C40 VSi2(11-20) in P6222 (9.8 Å thick) was studied in r2SCAN+D3(BJ), where its γ_surf equals 2.8 J/m^2. As substituting for S in TaPt2SSe5 in P3m1 (1 in 4) was studied in mTASK, where its D(E) averaged from about 0.4 eV below to about 0.4 eV above E_F equals 0.233 states/eV per atom. Sb substituting for Ge in Na2CdGeSe4 in I-4 (1 in 4) was studied in DD-r2SCANH (remark: doubtful), where its computed width of the largest electronic gap close to E_F equals 1.196 eV. Within DFT (PBEsol), Ba2Sr3Nb4O15 in P3m1 is found to have a conduction-band effective mass of 0.80 m_e. Within DFT (r2SCAN), a (100) surface slab of NiAgZn4 (~13 Å thick ({001} of the parent tetragonal lattice), outermost Zn replaced by Cu) is found to have a D(E) averaged from about 0.2 eV below to about 0.2 eV above E_F of 0.360 states/eV per atom. Within hybrid DFT (HSE06), In2GaAs3(100) in Cmc21 (4.1 Å thick) is found to have an IP of 5.8 eV. RhNi4Cu4 in I4/mmm was studied in hybrid DFT (HSE06) (remark: doubtful: the run may have ended in a false, metastable or unconverged electronic or spin state), where its net spin moment equals 0.4 μB/atom. The (10-10) surface of V2W7 in P-3m1 (7.6 Å film) was studied in DFT (r2SCAN), where its WF equals 4.3 eV. GaAl2BN4 in I-4 was studied in DD-r2SCANH, where its computed width of the largest electronic gap close to E_F equals 5.154 eV and its computed energy separation between the highest filled and lowest empty states equals 5.154 eV. SnSi2Ge3(100) in C2/m (slab thickness 17.2 Å, H-passivated) was studied in DFT (r2SCAN), where its surface energy γ relative to the bulk crystal and gas-phase H2 equals 0.507 J/m^2. Within rMS-RPBEl, RuRh4Pt4(100) in I4/mmm (16.3 Å thick) is found to have a D(E) averaged from about 0.2 eV below to about 0.2 eV above E_F of 1.420 states/eV per atom. Within DFT (PBEsol), VW2Ge3Si3 in I4mm is found to have a D(E) averaged from about 0.4 eV below to about 0.4 eV above E_F of 0.286 states/eV per atom. Within DFT (r2SCAN), MgNiSi(010) in Pnma (5.9 Å thick) is found to have a γ_surf of 1.5 J/m^2. A neutral Zr vacancy in Sc3ZrN4 in Cmmm (32-atom cell, from the pure elements) was studied in hybrid DFT (HSE06) (remark: doubtful: it includes the strain energy of another functional's geometry), where its energy of formation equals 5.2 eV. Within DFT (r2SCAN), a neutral Ga vacancy in GaAl2As3 in Cmc21 (72-atom cell) (remark: doubtful: the moment doesn't fit the electron count, so bands are partly filled on this k-mesh) is found to have a M_tot per cell of 2 μ_B and a maximum local spin moment of 0.345 μ_B. A neutral Ag-on-In antisite (next to 7 Au and 1 In) in Au6AgIn3 in P21/m (pure-element reservoirs, 40-atom supercell) was studied in DFT (PBEsol), where its energy of formation equals 0.8 eV.